DFT results

* RhH(PF3)* → Rh(PF3)* + H* on Al/Rh-terminated RhAl(110): rev-vdW-DF2 Rh-H separation at the saddle point for the dissociating bond 2.58 Å, modulus of the imaginary harmonic frequency of the transition structure on a rigid slab 241 cm⁻¹, transition-state net Bader charge of the adsorbate -1.13 e, ΔE_ZPE‡ for the forward reaction -0.07 eV